Simulation summary

1. rhombohedral YOF in R-3m, (0001) surface, 18.8 Å film: GGA-PBEsol nearest-neighbor distance averaged over all atoms 2.294 Å, film thickness t from the outermost nuclear positions 17.09 Å, minimum nearest-neighbour distance 2.248 Å
2. MnFe$_2$Co (1 1 0) in P4mm, #99, 3.9 Å slab: GGA-PBEsol nearest-neighbor distance averaged over all atoms 2.355 Å, film thickness t from the outermost nuclear positions 2.567 Å, minimum nearest-neighbour distance 2.321 Å
3. Re2N in P63/mmc, (10-10) surface, 5.0 Å film: GGA-PBE nearest-neighbor distance averaged over all atoms 2.101 Å, film thickness t from the outermost nuclear positions 4.399 Å, minimum nearest-neighbour distance 2.098 Å
4. In$_2$AlP$_2$Sb (0 1 0) in Imm2, #44, 4.3 Å slab: r²SCAN nearest-neighbor distance averaged over all atoms 2.462 Å, film thickness t from the outermost nuclear positions 5.586 Å, minimum nearest-neighbour distance 2.363 Å
5. Al4P2AsSb in Cm, (010) surface, 6.1 Å film: GGA-PBE nearest-neighbor distance averaged over all atoms 2.412 Å, film thickness t from the outermost nuclear positions 4.946 Å, minimum nearest-neighbour distance 2.332 Å
6. fcc barium metal (1 1 1), 10.7 Å slab: r²SCAN nearest-neighbor distance averaged over all atoms 4.472 Å, film thickness t from the outermost nuclear positions 7.228 Å, minimum nearest-neighbour distance 4.472 Å
7. AlBNSb (11-20) in R3m, #160, 5.1 Å slab: GGA-PBEsol nearest-neighbor distance averaged over all atoms 1.764 Å, film thickness t from the outermost nuclear positions 4.243 Å, minimum nearest-neighbour distance 1.401 Å
8. 4H-Ag in P63/mmc, (0001) surface, 16.3 Å film: GGA-PBEsol nearest-neighbor distance averaged over all atoms 2.857 Å, film thickness t from the outermost nuclear positions 13.97 Å, minimum nearest-neighbour distance 2.855 Å
9. W$_2$S$_3$Se in Pmc2$_1$, #26, freestanding sheet, 1L: PBE+D3(BJ) nearest-neighbor distance averaged over all atoms 2.429 Å, thickness t measured between outermost atomic centres 3.311 Å, lattice parameter along the a axis 3.189 Å, b-axis length 5.517 Å
10. SnGe$_2$Te$_3$ (0 1 0) in Cm, #8, 8.6 Å slab: GGA-PBE nearest-neighbor distance averaged over all atoms 2.837 Å, film thickness t from the outermost nuclear positions 6.718 Å, minimum nearest-neighbour distance 2.782 Å
11. VCoCu (0 1 0) in Imm2, #44, 10.5 Å slab: GGA-PBEsol nearest-neighbor distance averaged over all atoms 2.434 Å, film thickness t from the outermost nuclear positions 8.954 Å, minimum nearest-neighbour distance 2.375 Å
12. delafossite silver indium oxide (11-20), 4.9 Å slab: GGA-PBEsol nearest-neighbor distance averaged over all atoms 2.040 Å, film thickness t from the outermost nuclear positions 3.270 Å, minimum nearest-neighbour distance 2.013 Å